| crystal | symmetry | system | theory | remark | result |
|---|---|---|---|---|---|
| Y5HfN6 | C2/m | V_{Y}^0 defect (site 2 of 3), 36-atom supercell | DFT-r2SCAN | - | density of states within about 0.4 eV of the Fermi energy 0.027 states/eV per atom |
| Mg2Mo3O8 | P6_3mc | - | r2SCAN+D3(BJ) | doubtful: this method may have relaxed the cell to another structure than the given one | E_form -2.39 eV per atom |
| ordered SnS1.5Te0.5 | Pmc2_1 | - | DFT-r2SCAN | - | density of states within about 0.4 eV of the Fermi energy 0.104 states/eV per atom |
| LaNbPO | P4/nmm | (100) surface, 10.0 Å film | SevenNet-l3i5 (machine-learned potential) | - | surface energy 1.08 J m-2 |
| Li2PdI6 | P-31m | - | rVV10 | - | volume per atom 32.3 Å³/atom |
| CaLa5 | P4/mmm | (110) surface, 10.3 Å film | r2SCAN+SOC | - | calculated bandgap 0.00 eV |
| NaAgCl6 | P-1 | Na_{i}^0 defect, 32-atom supercell | rVV10 | doubtful | net spin magnetic moment per cell 1 μ_B |
| SrRuIrSi2 | I-4m2 | (100) surface, 10.4 Å film | DFT-HSE06 | - | calculated bandgap 0.00 eV |
| ilmenite nickel titanium oxide | R-3 | Mo_{Ni} defect, 1-in-8 replacement | DFT-HSE06 | not the ground state; doubtful | calculated widest DOS gap near the Fermi level EF 1.753 eV |
| Ta2Ti3C5 | Immm | - | PET-OMat-S (machine-learned potential) | without LO-TO splitting | ω_max(Γ) 661 cm⁻¹ |
| La4YSe5 | I4/mmm | (110) surface, 6.0 Å film | vdW-DF2 | - | density of states within about 0.2 eV of the Fermi energy 0.521 states/eV per atom |
| CrRh | P4/mmm | (110)-oriented surface, 5.5 Å thick | DFT-PBEsol | doubtful: the reference from which the result counts may be unsound | surface energy 2.91 J m-2 |
| SrPO3F | P21/c | neutral Sr vacancy, 24-atom cell | DFT-r2SCAN | - | net spin magnetic moment per cell 2 μ_B; largest atomic spin magnetic moment 0.389 μ_B |
| SrSnSeS | Cm | - | r2SCAN-L | doubtful: it includes the strain energy of another functional's geometry | formation energy referenced to the Cm phases of SrSnS2 and SrSnSe2 7.628 meV per atom |
| Sc4FeZn3 | P4/mmm | - | DFT-r2SCAN | - | volume per atom 17.6 Å³/atom |
| MgAu4Zn2Al | R-3m | (10-10) surface, 3.9 Å film | DFT-HSE06 | - | vacuum work function 4.19 eV |
| Ti4Ni7AgAl4 | P-43m | - | vdW-DF2 | - | calculated bandgap 0.00 eV |
| MgHfZn | - | (100) film, about 8 Å thick, with Ca for the outermost Mg | DFT-HSE06 | - | vacuum work function 3.27 eV |
| Ba8Sr6Ir | R-3 | V_{Sr}^0 defect, 30-atom supercell | DFT-PBEsol | - | density of states within about 0.4 eV of the Fermi energy 1.297 states/eV per atom |
| Ti3Ir2In3 | P-62m | - | DFT-r2SCAN | - | E_form -0.62 eV per atom |
| RbMgRhCl6 | P312 | - | DFT-PBEsol | - | volume per atom 27.6 Å³/atom |
| NaCl-type potassium bromide | - | (001)-oriented surface, 19.7 Å thick | DFT-PBEsol | - | absorptance of the freestanding film at 589 nm 0.000 %; absorptance of the freestanding film at 193 nm 16.27 % |
| CsRbCa2H6 | Fm-3m | - | DFT-PBEsol | - | bulk modulus B0 26 GPa |
| Sc2Co3Al | - | (10-10)-cut slab, approximately 9 Å thick, indexed in the ordered unit cell, with Fe on the outermost Co sites | DFT-HSE06 | - | net spin moment 0.73 μB per atom |
| SrFeO6I | P312 | - | DFT-HSE06 | not the ground state; doubtful | hole eff. mass (directional harmonic avg.) 4.335 m0 |
| Sc2HfNiCu2Al3 | Amm2 | (010)-oriented surface, 6.0 Å thick | DFT-HSE06 | - | vacuum work function 3.51 eV |
| double perovskite Sr2IrCuO6 | - | (100)-oriented surface, 5.3 Å thick | DFT-r2SCAN | not the ground state | ionization energy 4.93 eV |
| TiCr2 | Fd-3m | Fe substituting for Ti, 1 in 8 | DFT-r2SCAN | - | density of states within about 0.4 eV of the Fermi energy 0.693 states/eV per atom; near-EF spin polarization 17.86 %; net spin magnetic moment per cell 3.789 μ_B; largest atomic spin magnetic moment 3.009 μ_B |
| HgTeSe2 | C2/m | sheet, 5 layers | r2SCAN+D3(BJ) | - | energy of cleavage 0.54 J m-2 |
| Ti3SiO8 | P2/m | neutral Ti vacancy (site 1 of 2), 48-atom cell | optPBE-vdW | doubtful: the moment doesn't fit the electron count, so bands are partly filled on this k-mesh | net spin magnetic moment per cell 2.668 μ_B; largest atomic spin magnetic moment 0.549 μ_B |
| Sc2ZrGa2 | P4/mbm | - | DFT-HSE06 | - | density of states within about 0.4 eV of the Fermi energy 0.873 states/eV per atom |
| Ti3Bi | C2 | - | HISS | - | density of states within about 0.4 eV of the Fermi energy 0.518 states/eV per atom |